Calculated properties

gaseous TeMeCl, name: chloro(methyl)tellurium by ωB97X-D3(BJ) -> Hirshfeld charge on the Te atom 0.17 e, Hirshfeld charge on the methyl ligand -0.01 e, Hirshfeld charge on the Cl atom -0.16 e
gaseous Te(SiMe3)2⁺, doublet, cation of: bis(trimethylsilyl)tellurium by ωB97X-D3(BJ) -> Hirshfeld charge on the Te atom 0.30 e, Hirshfeld charge on each trimethylsilyl ligand 0.35 e, Hirshfeld spin population on the Te atom 0.89, Hirshfeld spin population on each trimethylsilyl ligand 0.06
gaseous Te(OMe)2⁺, doublet, cation of: dimethoxotellurium by ωB97X-D3(BJ) -> Hirshfeld charge on the Te atom 0.88 e, Hirshfeld charge on each methoxo ligand 0.06 e, Hirshfeld spin population on the Te atom 0.70, lowest Hirshfeld spin population on one methoxo ligand 0.14, highest Hirshfeld spin population on one methoxo ligand 0.16
gaseous Te(NMe2)2, name: bis(dimethylamido)tellurium by ωB97X-D3(BJ) -> Hirshfeld charge on the Te atom 0.23 e, Hirshfeld charge on each dimethylamido ligand -0.12 e
gaseous Te(NCO)2⁻, doublet, anion of: bis(isocyanato)tellurium by ωB97X-D3(BJ) -> Hirshfeld charge on the Te atom 0.12 e, Hirshfeld charge on each isocyanato ligand -0.56 e, Hirshfeld spin population on the Te atom 0.85, Hirshfeld spin population on each isocyanato ligand 0.07
gaseous TeF, name: tellurium monofluoride by ωB97X-D3(BJ) -> Hirshfeld charge on the Te atom 0.22 e, Hirshfeld charge on the F atom -0.22 e, Hirshfeld spin population on the Te atom 0.93, Hirshfeld spin population on the F atom 0.07
gaseous TeH(vinyl)⁺, doublet, cation of: hydrido(vinyl)tellurium by ωB97X-D3(BJ) -> Hirshfeld charge on the Te atom 0.67 e, Hirshfeld charge on the lone H on the central Te 0.08 e, Hirshfeld charge on the vinyl ligand 0.25 e, Hirshfeld spin population on the Te atom 0.75, Hirshfeld spin population on the lone H on the central Te 0.01, Hirshfeld spin population on the vinyl ligand 0.24